Simulation summary

PW91 predicts that orthorhombic CsInOS (Pmm2) has a conduction-band effective mass of 0.29 mₑ. DFT-PBEsol predicts that CuGaI4 (I-4) (+2.25% biaxial strain in the (001) plane) (remark: doubtful) has a conduction-band effective mass of 0.89 mₑ. rev-vdW-DF2 gives Al2SeS (P-6m2) a conduction-band effective mass of 0.74 mₑ. DFT-PBEsol predicts that rhombohedral MgCdSn2O6 (R3) (uniaxial [0001] strain of +1.5%) has a conduction-band effective mass of 0.22 mₑ. DFT-PBE predicts that orthorhombic ScPb2AsO6 (Imm2) (remark: doubtful) has a conduction-band effective mass of 0.54 mₑ. DFT-PBEsol gives orthorhombic mercury gallium sulfide (HgGa2S4) (Ama2) a conduction-band effective mass of 0.20 mₑ. DFT-PBEsol gives monoclinic HfZr2O6 (C2) (uniaxial [100] strain of -2.4%) a conduction-band effective mass of 0.64 mₑ. DFT-PBEsol gives cubic Sr2NiWO6 (Fm-3m) (-2.4% biaxial strain in the (111) plane, other dimensions held) (remark: doubtful) a conduction-band effective mass of 0.63 mₑ.